DFT results

clean Cu(100) surface, reaction HfCl4 → HfCl3* + Cl*, 1.01 nm² surface unit cell | r2SCAN+rVV10 | Bader partial charge on the reacting Cu atom in the transition-state structure: -0.01 e | Bader partial charge on the reacting Hf atom in the transition-state structure: 2.12 e | Bader partial charge on the reacting Cl atom in the transition-state structure: -0.59 e